CaGaRuSr (Pm)
functional: r2SCAN+D3(BJ)-ATM
remark: doubtful: it includes the strain energy of another functional's geometry
ΔH_mix relative to Sr2RuGa (R3m) and Ca2RuGa (R3m): 5.151 meV atom⁻¹

ordered Sr0.5Ca1.5RuGa (Cm)
functional: SOGGA11
remark: doubtful: it includes the strain energy of another functional's geometry
ΔH_mix relative to Sr2RuGa (R3m) and Ca2RuGa (R3m): 0.201 meV atom⁻¹